Calculated properties

adsorbed CH$_3$C(CH$_2$)CH$_3$ on β-phase Mo$_2$N(001) with a mixed Mo–N termination
functional: detailed balance with unit sticking on optB88-vdW//rev-vdW-DF2
remark: the same calculation in rev-vdW-DF2 missed its lab check on binding energies
log10 k$_{des}$(200 °C) in s⁻¹: 2.4
log10 k$_{des}$(300 °C) in s⁻¹: 5.0
log10 k$_{des}$(400 °C) in s⁻¹: 6.8

NH$_3$(ads) on IrSi(011) (b < a < c setting) with outermost Si layer
functional: detailed balance with unit sticking on rev-vdW-DF2
remark: this method missed its lab check on binding energies
log10 k$_{des}$(200 °C) in s⁻¹: 3.1
log10 k$_{des}$(300 °C) in s⁻¹: 5.2
log10 k$_{des}$(400 °C) in s⁻¹: 6.7

MoOBr$_2$(ads) on Mo$_5$Si$_3$(110) with Si termination
functional: detailed balance with unit sticking on rev-vdW-DF2
remark: this method missed its lab check on binding energies
log10 k$_{des}$(200 °C) in s⁻¹: -25.8
log10 k$_{des}$(300 °C) in s⁻¹: -17.9
log10 k$_{des}$(400 °C) in s⁻¹: -12.3

Cl* on Si-terminated Mo$_3$Si(110) (* = surface-bound atom)
functional: detailed balance with unit sticking on rev-vdW-DF2
remark: this method missed its lab check on binding energies
log10 k$_{des}$(200 °C) in s⁻¹: -21.0
log10 k$_{des}$(300 °C) in s⁻¹: -14.9
log10 k$_{des}$(400 °C) in s⁻¹: -10.6